LDA gives Co3NiSi4 (R3, rhombohedral) (-2% biaxial strain in the (11-20) plane) a mean density of states in a window of roughly ±0.2 eV centred on E_F of 0.372 states/eV per atom, a total energy per atom referenced to zero strain of 11.91 meV/atom and an average in-plane normal stress (+ tensile, − compressive) of -9.429 GPa.
optB86b-vdW gives ZrTiNbN3 (P3m1) a mean density of states in a window of roughly ±0.2 eV centred on E_F of 0.401 states/eV per atom.
LDA gives Cs2GeCl6 (Fm-3m, cubic) an ε_∞ (isotropic average) of 3.053, an isotropically averaged refractive index n(λ → ∞) of 1.747 and an extraordinary minus ordinary refractive index of 0.000. In the lab, it shows a refractive index of 1.68 (I1_1, at 589 nm).
optB88-vdW predicts that Sc3Al2BN6 (Cm) has a reciprocal of the direction-averaged inverse hole effective mass of 1.291 m_0.
mBJ gives ZrGeSiO6 (P2, monoclinic) (at 10 GPa) (remark: doubtful) a reciprocal of the direction-averaged inverse hole effective mass of 4.828 m_0.
PBEsol predicts that SiPb (P63/mmc, hexagonal) has an atomic volume of 24.3 Å³ per atom.
PET-OMat-S (machine-learned potential) predicts that ordered W0.5Mo0.5O3 (Fm-3m, cubic) (+1% biaxial strain in the (001) plane) has a total energy per atom referenced to zero strain of 4.902 meV/atom and an average in-plane normal stress (+ tensile, − compressive) of 5.464 GPa.
PBEsol gives ordered Cd0.5Zn0.5S0.5Se0.5 (P3m1, trigonal) (at 2 GPa) a volumetric change of -3.037 %.
r2SCAN gives ordered Sc0.25Ga0.25Al0.5N (P4/mmm, tetragonal) an atomic volume of 9.5 Å³ per atom.
PBEsol predicts that TiMo (R-3m) (at 3 GPa) has an atomic volume of 15.5 Å³ per atom.
vdW-DF-cx gives MoCo2B4 (Immm, orthorhombic) (+3% biaxial strain in the (010) plane, other dimensions held) a calculated band gap of 0.00 eV.
PBEsol gives ordered PbSn2S1.5Se1.5 (P2/m, monoclinic) (-0.8% biaxial strain in the (001) plane) a longest Sn–X distance (X = first-shell neighbor) of 2.929 angstrom and a lattice strain perpendicular to the (001) planes of 0.869 %.
LDA predicts that WN (P63/mmc, hexagonal) has a volumetric mass density of 16.86 g/cc, a mean NN distance of 2.142 angstrom, a unit cell dimension a of 2.813 angstrom, a cell length c of 11.38 angstrom and a mean bond length between the W site and its 6 nearest neighbours of 2.159 angstrom. In experiments on WN (phase not stated), the density is 15940 kg/m³.
PBEsol predicts that ordered PbS0.25Se0.25Te0.5 (Pmm2, orthorhombic) (-1.6% biaxial strain in the (010) plane) has an atomic volume of 29.2 Å³ per atom.
PBEsol gives LuYAg6 (R-3m, rhombohedral) a mean density of states in a window of roughly ±0.2 eV centred on E_F of 0.553 states/eV per atom.
MS2 predicts that Cd4S3Se (R3m) has a m_e* of 0.13 m_0.